Compound & System & Theory & Remark & Mean energy change of the reaction on going from zero to this coverage [eV] & Mean ΔE$_{rxn}$ from 6.1 nm⁻² up to this coverage [eV] \\
\hline
4H-SiC(0001), with one H on each top Si atom, after replacing 9.2 H per nm² by I & reaction H(surface) + HI(g) → I(surface) + H2(g), 0.98 nm² cell & RPBE//r2SCAN+rVV10 & r2SCAN+rVV10 missed its lab check on metals; a rebuilt layer, which a real surface needn't reach; on the hexagonally stacked one of this polytype's two terraces & 0.52 & 1.39 \\